Formula & Space group & Case & Theory & Remark & Result \\
\hline
intermediate of the gas-phase ligand exchange Ru(dmpd)2 + Al(CH3)3 → Ru(dmpd)(CH3) + Al(dmpd)(CH3)2 & - & singlet, with both the old and the new bonds; dmpd: 2,4-dimethylpentadienyl & PW6B95-D3(BJ)//ωB97X-D3(BJ) & not checked against measurements & ΔH(298 K) relative to separated reactants -29.1 kJ/mol \\
α-Al$_2$O$_3$ & R$\bar{3}$c, No. 167 & P replacing O (PO) & r2SCAN with HSE06 band edges & this method missed its lab check on levels & E$_{ZPL}$ (hole capture, initial charge -1) 4.60 eV; reorganisation energy λ for hole capture by a centre of charge -1 1.18 eV; mean phonon energy E$_{ph}$ for capture of a hole by the -1 charge state 86 meV; HR factor S, lower limit (h⁺ capture, charge state -1) 13.8; classical hole capture barrier (q = -1) 2.48 eV; emission FWHM at room temperature for hole capture in charge state -1 0.78 eV \\